First-principles data

compound  space group  case  method  remark  result
bare W(110)  -  reaction [S]* + AlMe3 → Me* + [S]AlMe2* (AlMe3 = trimethylaluminium) at a full inhibitor layer of butanethiol (bound by BuSH → C4H9* + S* + ½ H2; 2.7 per nm²), 1.48 nm² cell  r2SCAN+rVV10  -  reacting Al···S separation at the transition state 2.40 Å; reacting Al···C separation at the transition state 2.26 Å; reacting C···W separation at the transition state 2.55 Å
bare α-Al2O3(0001)  -  ordered monolayer of the alcohol C4H10O (R-OH → RO* + H*, R = butyl, H* on a surface anion), 5.11 molecules per nm², 1 per cell  r2SCAN+rVV10 on rev-vdW-DF2 geometries  this kind of calculation missed its lab check; such changes were mostly too negative  work function change upon coating (vacuum level shift, no band bending) 1.45 eV
a-SiN:H with 20 at.% H (Si₄₄N₆₂H₂₆ model)  -  one Kr atom  transition-state theory on r2SCAN+rVV10  not checked against measurements; the glass is a bond-switching model; uncertain by an order of magnitude or more; a real film may be far more permeable  log₁₀[P/(mol m⁻¹ s⁻¹ Pa⁻¹)] for the dilute gas at 25 °C, 5-cell median -86.4; log₁₀[P/(mol m⁻¹ s⁻¹ Pa⁻¹)] for the dilute gas at 200 °C, 5-cell median -59.9; log₁₀[P/(mol m⁻¹ s⁻¹ Pa⁻¹)] for the dilute gas at 400 °C, 5-cell median -46.4
gas-phase dissociative ionization e⁻ + Ge(NMe2)3 → Ge(NMe2)2 + NMe2⁺ + 2 e⁻  -  -  r2SCAN-D4//ωB97X-D3(BJ)  not checked against measurements; a ground state's spin is unsure; the ion is taken intact, though it has a lower isomer  thermochemical threshold Eth(0 K) 9.65 eV
clean Cu(100) slab  -  etch step CH3F(g) → CH3 (on 2 Cu) + F (on 2 Cu) (CH3F breaking its C-F bond), lateral cell area of 1.01 nm²  rev-vdW-DF2//r2SCAN+rVV10  not checked against measurements  binding energy of the reactant on the surface before reaction (negative if bound) -0.18 eV; reaction energy from the separated reactants to the product -0.64 eV
C-type Y₂O₃  -  Al atom occupying an Y lattice site, charge 0, on the Y site with 6 O at 2.25 to 2.33 Å, atom: Y with 6 O at 2.22 to 2.45 Å, 3.9 Å from the defect  HSE06 ΔSCF on r2SCAN geometries  such values missed their lab check, which had only other elements  Y 3d BE shift referenced to the same crystallographic site in the pristine host 0.31 eV; Y 3d BE shift referenced to the mean over Y sites in the pristine host 0.29 eV
Ge  -  substitutional O impurity, -2 charge state, O relaxes to an interstitial-like position next to the vacated site  DFT-PBEsol  rough, as its electronic state depends on the k-points; the host's gap nearly or wholly closes in this functional; rough, as it relaxed to another structure than r2SCAN's; that move may be an artifact of one k-point; rough, as its distortion may be an artifact of one k-point  on-site force constant of O along the softest direction 2.0 eV/Å²; on-site IFC of O (intermediate axis) 4.8 eV/Å²; on-site force constant of O along the stiffest direction 20.4 eV/Å²
InGaZnO₄ with an amorphous structure  -  H atom (of a hydroxyl; nearest O at 0.971 and 2.20 Å; its O has Ga at 1.97 Å (which has 5 O), Ga at 2.09 Å (5 O), Zn at 2.35 Å (5 O)) at interstitial H (charge -1; as a hydroxyl; nearest metals Ga at 2.5 Å, Ga at 2.5 Å, Ga at 2.8 Å, Ga at 2.9 Å and In at 3.0 Å)  LAK on r2SCAN geometries  such values missed their lab check, which had only other elements; a learned potential made the glass; metals trap two of the electrons, and in HSE06 such forms are almost never as stable as charge +1; includes a lasting rearrangement of the glass  C_Q (e²qQ/h) of ²H 0.277 MHz; electric field gradient asymmetry parameter 0.03
substitutional Ni on Al sites at the Σ5 (210)[001] STGB in L1₂ Al₃Sc  -  boundary loaded with 2.68 solute atoms per nm²  DFT-r2SCAN  -  min. Ni-Al interatomic distance, d_min 2.37 Å; expansion normal to the boundary relative to the clean boundary -0.30 Å
gas-phase ion-pair formation e⁻ + Hf(NH2)(NMe2)3 → Hf(NMe2)3⁺ + NH2⁻ + e⁻  -  -  PBE0-D3(BJ)//ωB97X-D3(BJ)  not checked against measurements  thermochemical threshold Eth(0 K) 9.17 eV
single Ni atom on free-standing monolayer 1H-WS₂ with one S of the top layer substituted by O  -  -  RPBE on r2SCAN+rVV10 geometries  not checked against measurements  energy barrier for penetration through the sheet from above, measured from the landing site 4.35 eV; bottom-to-top penetration barrier (Eb) from the as-landed adsorbed state 4.89 eV
elementary step Co(CO)(NO)* → Co(NO)* + CO* on CoSi(100) with mixed Co/Si termination  -  -  RPBE//rev-vdW-DF2  -  intrinsic activation energy of the surface step, from the adsorbed reactant 0.30 eV
dissociative attachment process e + AlI₂ → I⁻ + AlI in the gas phase  -  -  PBE0-D3(BJ)//ωB97X-D3(BJ)  not checked against measurements  thermochemical threshold Eth(0 K) -1.12 eV
InGaZnO4 (R3m) with Be on 11.1% of the Zn sites (1.4×10²¹ cm⁻³)  -  crystal with Ga and Zn in separate layers, periodic array of neutral dopants, at the undoped r2SCAN lattice, no spin-orbit coupling  LAK on r2SCAN geometries  not checked against measurements  conduction electron group velocity as a fraction of the undoped band's at the filling level for one electron per dopant atom, corrected for folding by the dopant superlattice 0.99; conduction-band unfolding weight at the nominal Fermi energy for one electron per impurity 98 %; Be-derived fraction of the conduction band (CB) at the nominal Fermi level for one electron per impurity 0.3 %; fraction of the conduction band on the replaced host atom prior to doping, at the filling level for one electron per dopant 0.9 %
HF-induced splitting of MoO₂(OH)-OMoO₂OH (MoO₃ model cluster) at its Mo–O bond under aqueous conditions  -  3 extra explicit H2O, [etchant] = 1 M, incoming ligand coordinates to the metal first  ωB97M-V/SMD//B3LYP-D4  this method missed its lab check; the metal has fewer neighbors than in many solids, so may react far more easily than its film; the metal may hold too few waters; ωB97M-V's barriers on metals are below measured ones; forms with a further bridge, which can be much lower, were left out  contribution of the gas-phase electronic energy to Δ‡G at T = 25 °C 74.3 kJ/mol; contribution of implicit solvation to the free energy of activation at 25 °C -0.6 kJ/mol; ΔZPVE term in ΔG‡ (25 °C) -7.8 kJ/mol; thermal enthalpy term ΔH‡_therm of the Gibbs energy of activation at 25 °C -3.8 kJ/mol; entropic contribution (−TΔS‡) to the Gibbs free energy of activation at 25 °C 4.9 kJ/mol
a-SiO₂ slab with 4.1 surface OH per nm²  -  reaction [C4H10O2Si]H* + MoO2Cl2 → [C4H10O2Si]MoO2Cl* + HCl at a full inhibitor layer of butyltrihydroxysilane (bound by Si(nBu)(OH)3 + H* → SiC4H11O2* + H2O; 2.8 per nm²), 1.45 nm² surface unit cell, gas-phase pressure of 10 Pa  transition-state theory on ωB97M-V//r2SCAN+rVV10  not checked against measurements; one patch of a glass that a learned potential made; the slab has a lower form; with estimated vibrations  log10 of the net rate per site in s⁻¹ at 250 °C, ignoring competing reactions 1.7; log10 of the net rate per site in s⁻¹ at 400 °C, ignoring competing reactions 1.1; log10 of the net rate per site in s⁻¹ at 550 °C, ignoring competing reactions 0.7
oxygen vacancy near the SiO₂/Si(001) interface  -  0.2 Å into the Si from interface 2, at a site bonded to 2 Si  TASK  one site in one model; shallow levels aren't counted  charge state of lowest formation energy over the whole Si band gap 0.00 e
InCl₃ on clean Mo(110)  -  coverage 0.89 per nm², reacted: split into In (on Mo) and 3 × Cl (on Mo), 3 In-Cl bonds opened  r2SCAN+rVV10  this method missed its lab check; counts from the monomer, though the vapour can be largely dimers  adsorption energy of the reacted state relative to the gas-phase molecule (negative if exothermic) -6.41 eV
(553) cubic TiN surface  Fm-3m, No. 225  unreconstructed vicinal with (111) terraces ending in N, minimum-energy edge termination in PBEsol with chemical potentials halfway between their limits, least coordinated site 3-coordinate N, 0.67 N missing per repeat compared with bulk and terraces  DFT-PBEsol  not checked against measurements  surface energy σ (chemical potentials midway between the pure elements' limits) 3.44 J m⁻²
an O vacancy with added NH near the interface of amorphous Al2O3 on amorphous InGaZnO4  -  2.0 Å into the amorphous Al2O3 from interface 1  HISS  one site in one model; a lower structure may be missing; not checked against measurements  binding energy relative to an isolated NH radical (positive if bound) with the Fermi level at the conduction band minimum of amorphous InGaZnO₄ 5.41 eV
gas-phase reaction Sc(N(CH3)2)3 → Sc(CH3NCH2)(N(CH3)2) + HN(CH3)2  -  -  ωB97M(2)//PBE0-D3(BJ)  not checked against measurements  reaction enthalpy at 298 K 249.1 kJ/mol
gas-phase dissociation PH2(NHtBu) → PH2 + NHtBu  -  -  ωB97M-V//ωB97X-D3(BJ)  not checked against measurements  bond dissociation energy at 0 K 3.10 eV
InGaZnO4 (R3m) with Sn on 4% of the Ga sites (4.9×10²⁰ cm⁻³)  -  crystal with Ga and Zn in separate layers, periodic array of neutral dopants, at the undoped r2SCAN lattice, no spin-orbit coupling  TASK on r2SCAN geometries  not checked against measurements  doped-to-undoped band velocity ratio at the Fermi surface, corrected for supercell band folding 0.99; spectral weight retained by the unfolded band at EF 90 %; Sn band character at EF 5.3 %; band weight on replaced host atom (undoped, at FS) 0.8 %
SiHMe3 adsorbed on β-Si3N4(0001) with 6.0 F and 6.0 NH per nm²  -  adsorbed as the whole molecule, 0.67 per square nanometre  r2SCAN+rVV10  -  surface preparation energy (distortion to the adsorption geometry) 0.02 eV; adsorbate contribution to the deformation energy 0.01 eV; interaction energy between the deformed adsorbate and the deformed surface -0.59 eV; nonlocal dispersion component of E_ads -0.33 eV